First-principles data

Au4Al3 [I4/mmm], (110) facet, 9.8 Å film; DFT-PBEsol; surface energy per unit area: 0.8 J m⁻²
Ru4Pd2Ni2Si7Ge [Cm]; DFT-r2SCAN; average distance between Ge and its 6 nearest neighbours: 2.489 angstrom; average distance between Si and its 6 nearest neighbours: 2.445 angstrom
Ti10AuSb5 [C2], neutral antimony vacancy defect (Vac(Sb)) (next to 2 Au and 8 Ti), 32-atom cell, from the pure elements; DFT-PBEsol; formation energy: 3.2 eV
Ca3Zn2Cd2 [Immm]; optB88-vdW; formation energy from the elements: -0.4 eV atom⁻¹
Pb7S5Se2 [I4/mmm], neutral selenium vacancy defect (Vac(Se)), 28-atom cell, from the pure elements; DFT-HSE06 (remark: doubtful: it includes the strain energy of another functional's geometry); formation energy: 2.1 eV
Ag8Al3 [C2/m]; MACE-MPA-0 (machine-learned potential); average volume per atom: 17 Å3/atom
CdInSbSe [R3m]; LAK; reciprocal of the direction-averaged inverse hole effective mass: 0.106 m_e
Ru3Ir [P-6m2], (11-20) facet, 5.4 Å film; DFT-HSE06; workfunction: 4.6 eV
YSeF [Pnma], neutral hydrogen interstitial (H(i)), 24-atom cell; DFT-HSE06; theoretical largest energy gap near the Fermi level: 1.005 eV; theoretical energy of the lowest unoccupied state relative to the highest occupied state: 0.743 eV; total spin moment m_s of the cell: 1 μ_B; max. atomic spin moment m_s: 0.202 μ_B
L12 MnPd3, (111) facet, 4.4 Å film; HISS (remark: doubtful); workfunction: 4.8 eV
BiTe2Br4 [P-1], 2D slab, 2 layers; HSE06+D3; theoretical minimum vertical band gap: 1.643 eV
Ge6SnTe8 [R-3], 2D slab, 2 layers; DFT-HSE06; conduction band minimum below the vacuum level: 4.9 eV